First-principles data

orthorhombic Cs2NaLiSe2 (Ibam) by r2SCAN+rVV10 → average Bader charge of Cs 0.73 e, average Bader charge of Na 0.82 e, average Bader charge of Li 0.88 e, average Bader charge of Se -1.58 e
Ba3CaZn4 (P4/mmm) by r²SCAN → average Bader charge of Ba 1.03 e, average Bader charge of Ca 1.29 e, average Bader charge of Zn -1.10 e
tetragonal Ag9InAl2 (P4/mmm) by r²SCAN → average Bader charge of Ag -0.27 e, average Bader charge of In 0.44 e, average Bader charge of Al 1.01 e
monoclinic Sc3O2S2 (C2/m) by r²SCAN → average Bader charge of Sc 1.89 e, average Bader charge of O -1.40 e, average Bader charge of S -1.42 e
Zn4Mn5Te3O18 (C2/c) by r2SCAN+U → average Bader charge of Zn 1.36 e, average Bader charge of Mn 1.55 e, average Bader charge of Te 3.42 e, average Bader charge of O -1.30 e
tetragonal K2NiWO2(PO4)2 (P41212) by r2SCAN+U → average Bader charge of K 0.89 e, average Bader charge of Ni 1.44 e, average Bader charge of W 3.21 e, average Bader charge of P 3.88 e, average Bader charge of O -1.42 e
orthorhombic TaW3 (Immm) by r²SCAN → average Bader charge of Ta 0.79 e, average Bader charge of W -0.26 e
rhombohedral Sc4NiIrCu2 (R-3m) by r²SCAN → average Bader charge of Sc 1.53 e, average Bader charge of Ni -1.62 e, average Bader charge of Ir -2.31 e, average Bader charge of Cu -1.10 e
TiRh4Zn2In (P4/mmm) by r²SCAN → average Bader charge of Ti 1.56 e, average Bader charge of Rh -0.75 e, average Bader charge of Zn 0.38 e, average Bader charge of In 0.68 e
orthorhombic CaPdZn2Ge (Imm2) by r²SCAN → average Bader charge of Ca 1.42 e, average Bader charge of Pd -0.74 e, average Bader charge of Zn -0.06 e, average Bader charge of Ge -0.56 e
orthorhombic Zr7In3N2 (Cmmm) by r²SCAN → average Bader charge of Zr 1.13 e, average Bader charge of In -1.28 e, average Bader charge of N -2.03 e
orthorhombic Mg3CuGa2 (Pnma) by r²SCAN → average Bader charge of Mg 1.51 e, average Bader charge of Cu -1.01 e, average Bader charge of Ga -1.76 e